- gas-phase reaction Zn(acac)2(PMe3) → Zn(acac)2 + PMe3, acac: acetylacetonato: a collision-limit estimate on ωB97M-V//PBE0-D3(BJ) (remark: not checked against measurements; at the collision or kT/h limit) log10 of an upper bound on the high-pressure rate constant in s⁻¹ at 300 °C 13.1
- the reaction CH3C(O)CHCHCHCH* → CH3C(O)CHCCHCH* + H* on Ir(111): harmonic transition-state theory on optB88-vdW//rev-vdW-DF2 (remark: the same calculation in rev-vdW-DF2 missed its lab check on barriers) log10(k1/s⁻¹), forward step, T = 200 °C 8.8, log10(k1/s⁻¹), forward step, T = 300 °C 9.7, log10(k1/s⁻¹), forward step, T = 400 °C 10.3, base-10 logarithm of the per-site reverse rate constant in s⁻¹ at 300 °C and unit coverages 6.4
- bare Si(100), with buckled dimers (p(2×2)), Ru atom (bonded to 9 C, and to Si of the surface) of intact adsorbed RuCp2, coverage 0.85 per nm²: PBEsol ΔSCF on r2SCAN+rVV10 geometries (remark: its lab check passed, but had no case like this; partly dissociated, with a bond stretched by over 18%; its calibration, in a metal, may not carry over; less sure for a transition metal in a compound) Ru 3d5/2 BE (vs. E_vac of the adsorbate-free surface, one-point calibration to experiment) 285.62 eV
- electron-impact dissociative attachment of BaH2 gas forming BaH and H⁻: r2SCAN-D4//ωB97X-D3(BJ) (remark: not checked against measurements) thermochemical onset at 0 K 1.73 eV
- gas-phase dissociation InMe3(thf)⁻ (in loosely held pieces) → InMe3⁻ + THF, thf: tetrahydrofuran: ωB97M-V//ωB97X-D3(BJ) (remark: not checked against measurements; the ion is at best metastable; a dipole-bound anion wouldn't show in this basis) D(0 K) 0.28 eV
- Na–Sb pair (neutral atoms, isolated), lowest electronic state found, relative to the separate atoms: scalar-relativistic CCSD(T) (remark: not checked against measurements) E_int at R = 0.5 Å 1082.8 eV, E_int at R = 0.6 Å 622.5 eV, E_int at R = 0.7 Å 385.2 eV, E_int at R = 0.8 Å 248.1 eV, E_int at R = 0.9 Å 156.2 eV, E_int at R = 1 Å 98.18 eV
- the gas-phase reaction Ge2H6 + H2O → GeH3(OH) + GeH4: r2SCAN-D4//PBE0-D3(BJ) (remark: not checked against measurements; the barrier from the reactants' complex may be much higher) one-step enthalpic barrier at 298 K, measured from the isolated reactants 177.0 kJ/mol
- gas-phase reaction Ir(acnac)3 → Ir(acnac)2 + acnac, acnac: 4-methylamino-3-penten-2-onato: a collision-limit estimate on PBE0-D3(BJ) (remark: not checked against measurements) log10 of an upper bound on the high-pressure rate constant in s⁻¹ at 200 °C -11.6, log10 of an upper bound on the high-pressure rate constant in s⁻¹ at 300 °C -5.8, log10 of an upper bound on the high-pressure rate constant in s⁻¹ at 400 °C -1.7
- Be and Ge co-doped wurtzite AlN (16.7% and 16.7% of cation sites, respectively), stress-free, one quasi-random Al32Be8Ge8N48 cell: r2SCAN (remark: the same calculation in r2SCAN+rVV10 missed its lab check) high-frequency relative permittivity ε∞ perpendicular to c 4.47, electronic contribution-only relative permittivity ε∞,33, 3 ∥ c 4.66
- monoclinic HfO2 (P21/c), Al on Hf's site, charge +1, no free-carrier scattering, 1e20 defects/cm³, 300 K, relaxation-time approximation: r2SCAN + T-matrix and Boltzmann transport (remark: this method missed its lab check on dopants that give free carriers; the defect's scattering is probably a little low; the host's anharmonic force constants fit less well than usual) ν at 50% cumulative κL 2.3 THz, MFP at the 50% point of the phonon thermal conductivity accumulation function 22 nm
- individual Cu ad-atom on Cu(100) whose topmost layer has one in four atoms replaced by Co: transition-state theory on RPBE with PBEsol's prefactor (remark: not checked against measurements; the added element's arrangement is assumed) single-path hopping rate in the most favourable direction at 25 °C 640 s⁻¹, single-path hopping rate in the most favourable direction at 100 °C 58000 s⁻¹, single-path hopping rate in the most favourable direction at 250 °C 1e+07 s⁻¹, single-path hopping rate in the most favourable direction at 400 °C 1.8e+08 s⁻¹
- bixbyite-In2O3(001)/a-Al2O3 heterostructure, In atom (bonded to 5 O at 2.06 to 2.38 Å; 2.5 Å from the defect's centre; 0.9 Å into the bixbyite In2O3 from the interface) at an O vacancy (charge +2; 1.2 Å into the amorphous Al2O3 from the interface) in a stack: HSE06 (remark: one small model of the interface) q_IAO(In) in the ground state 1.28 e
- gas-phase reaction [InH2F]2 → 2 InH2F: ωB97M-V//PBE0-D3(BJ) (remark: not checked against measurements) heat of dissociation at 298 K 193.6 kJ/mol, Gibbs free energy change of the reaction at 298 K and 1 bar 143 kJ/mol, Gibbs free energy change of the reaction at 500 K and 1 bar 108 kJ/mol, Gibbs free energy change of the reaction at 700 K and 1 bar 75 kJ/mol
- GaN, O in an interstitial position (O_i), in its lowest form at each charge: r2SCAN (remark: not checked against measurements) lowest principal value of the force dipole tensor at defect charge q = -2, Fermi level at the top of the valence band (positive when it dilates the crystal) 10.5 eV, second-largest principal value of the elastic dipole tensor Pij at q = -2 with the Fermi level at the valence band edge (positive sign for expansion) 10.5 eV, most positive principal value of the elastic dipole tensor for charge state -2, Fermi level pinned at the VBM (positive for an expansive defect) 18.0 eV
- reaction between adsorbed IrCl3 and one hydrogen adatom yielding surface-bound IrCl2 and HCl on the Si-terminated (011) face of IrSi (axes chosen so that b < a < c): rev-vdW-DF2 (remark: this method puts whole depositions too far uphill; a bond is so stretched that an adsorbate may be little more than its pieces) reaction energy relative to isolated adsorbed species, without coadsorbate interactions 0.42 eV
- clean (0001) surface of cobalt, full inhibitor layer of acetylacetone (enol) (bound by Hacac → C5H7O2* + ½ H2), 1.47 nm² cell, 2.7 molecules per nm²: RPBE//r2SCAN+rVV10 (remark: r2SCAN+rVV10 missed its lab check on layers' densities and losses) mean ΔEr per molecule 1.14 eV, reaction energy for reinstating the most weakly bound molecule in the layer 1.79 eV